DFT results

| compound | case | method | remark | result |
|---|---|---|---|---|
| low-cristobalite SiO2(101) (single-silanol coverage: 4.9 nm⁻²) | band of the Si-O stretch of O bonded to Hf and Si (mixed with the Hf-O stretch of O bonded to Hf and Si; one mode per cell) at the reacting site before the step O-HfI3* + NH3 → O-HfI2(NH2)* + HI (earlier: HfI4 binds at O-H and loses I as HI), 1.6 nm² cell | r2SCAN+rVV10 | - | ⟨d⟩ of the stretching bonds 1.622 Å; Cartesian interatomic force constant along the bond 22.3 eV/Å²; weight of the assigned motion in the band 51 % |
| bare Mo(110) | band of the antisymmetric C-H stretch of CH2 bonded to C and three Mo (one mode per cell) at the reacting site before the step Et* → CH2=CH2* + H* (earlier: Et is adsorbed alone), 1.1 nm² cell | rev-vdW-DF2 | - | ⟨d⟩ of the stretching bonds 1.136 Å |
| NH2/NH-terminated β-Si3N4(10-10) (4.5 NH2 nm⁻², 4.5 NH nm⁻²) | band of the antisymmetric N-H stretch of hydrogen-bonded NH2 bonded to Si (one mode per cell) at the reacting site after the step N-H* + SiMe3(NMe2) → N-SiMe3* + HNMe2, 1.3 nm² cell | HSE06-D3(BJ) | the product may have lower forms | ⟨d⟩ of the stretching bonds 1.011 Å |
| hydroxylated m-HfO2(001) surface at a bridging OH coverage of 7.6 nm⁻² | band of the O-H stretch of weakly hydrogen-bonded OH bonded to two Hf (the higher in wavenumber of 2 such; one mode per cell) at the reacting site after the step O-H* + (O)2HfCl2* → (O)3HfCl* + HCl (earlier: HfCl4 binds at O-H and loses Cl as HCl, then the grafted group loses Cl as HCl to another O-H; one surface proton had also moved), 1.1 nm² cell | r2SCAN+rVV10 | the product may have lower forms | ⟨d⟩ of the stretching bonds 0.967 Å; Cartesian interatomic force constant along the bond 47.5 eV/Å²; H···O hydrogen-bond length 2.53 Å |
| a-InGaZnO4 terminated by OH at an areal density of 6.9 nm⁻² | band of the Hf-O stretch of OH bonded to Hf and In (mixed with the In-O stretch of OH bonded to Hf and In; one mode per cell) at the reacting site after the step O-HfCl3* + H2O → O-HfCl2(OH)* + HCl (earlier: HfCl4 binds at O-H and loses Cl as HCl), 1.2 nm² cell | r2SCAN+rVV10 | one small patch, and a learned potential made the glass; other bonds also changed, which the equation doesn't show; the product may have lower forms | ⟨d⟩ of the stretching bonds 2.159 Å; Cartesian interatomic force constant along the bond 5.7 eV/Å² |
| hydroxylated α-Al2O3(0001), with 15.3 bridging OH per nm² | band of the O-H stretch of hydrogen-bonded OH bonded to two Al (the higher in wavenumber of 2 such; one mode per cell) at the reacting site after the step O-H* + (O)2MoF4* → (O)3MoF3* + HF (earlier: MoF6 binds at O-H and loses F as HF, then the grafted group loses F as HF to another O-H), 1.4 nm² cell | r2SCAN+rVV10 | the product may have lower forms | ⟨d⟩ of the stretching bonds 0.972 Å; Cartesian interatomic force constant along the bond 44.2 eV/Å²; H···O hydrogen-bond length 2.10 Å |